Calculated properties

## w-aluminium nitride, pair made of Li on the Al site and C on the N site (Li(Al)–C(N)), charge 0, spin 1/2, about Cs symmetry, nucleus: Al with 3 N at 1.87 to 1.89 Å and 1 C at 2.21 Å, 2.21 Å from the atom with the most spin, mean of 2 alike
PBEsol on HSE06 geometries results
remark: this charge is never the stable one; the isotropic part lacks core polarization
isotropic ²⁷Al hyperfine coupling a: 26.5 MHz
axial ²⁷Al hyperfine coupling b (A∥ = a + 2b): 8.48 MHz

## alpha-aluminium oxide in R3̄c, #167, pair made of an interstitial Cu atom and Ga on the Al site (Cuᵢ–Ga(Al)), charge +2, spin 1/2, about C1 symmetry, nucleus: Al with 6 O at 1.81 to 2.00 Å and 1 Cu at 2.24 Å, 2.24 Å from the atom with the most spin
DD-PBE0 on HSE06 geometries results
remark: the isotropic part lacks core polarization
isotropic ²⁷Al hyperfine coupling a: -6.04 MHz
axial ²⁷Al hyperfine coupling b (A∥ = a + 2b): 0.97 MHz